At the r2SCAN+rVV10 level, the etch step HCl(g) → Cl (on 1 Pt) + H (on 1 O) (HCl splitting its H-Cl bond, starting over Pt and O) on O(2×2)/Pt(111), ¼ ML in fcc sites (1.07 nm^2 surface supercell) (remark: its electronic state is in doubt) shows an atomic charge of the reacting Pt atom at the transition state from Bader analysis of 0.21 e, an atomic charge of the reacting O atom at the transition state from Bader analysis of -0.86 e, an atomic charge of the reacting Cl atom at the transition state from Bader analysis of -0.36 e and an atomic charge of the reacting H atom at the transition state from Bader analysis of 0.47 e.